We ran HSE06 on a neutral missing indium atom (site 2 of 4) in orthorhombic In8P5As2Sb in Amm2 (32-atom cell, chemical potentials of the pure elements) (remark: doubtful: it includes the strain energy of another functional's geometry) and found that its energy of formation is 3.1 eV.

When a neutral Mo interstitial in MoPd12 in Im-3 (26-atom cell, Pd-rich) is calculated with PET-MAD-S 1.6 (machine-learned potential), the energy of formation is 2.8 eV.